Computed values

compound; space group; system; method; remark; result
Al_i in amorphous La2Si2O7; -; charge state +3, averaged over cells; r2SCAN+rVV10 on r2SCAN geometries; "not checked against measurements; a learned potential made the glass; a lower path may be missing"; effective migration barrier over 10 Å, measured from the lowest site 3.54 eV
Ag2 In1 Mg1; Fm-3m; no grain boundaries, completely diffuse surface scattering, orientation average; r2SCAN + a Boltzmann size-effect model; "not checked against measurements; its bulk resistivity comes from a calculation that missed its lab check; the lattice has imaginary phonons at 295 K in one or more functionals"; "295 K resistivity of a 5 nm-thick film 17.0 micro-ohm cm; 295 K resistivity of a 10 nm-thick film 11.9 micro-ohm cm; 295 K resistivity of a 20 nm-thick film 9.05 micro-ohm cm; 295 K resistivity of a 50 nm-thick film 7.20 micro-ohm cm"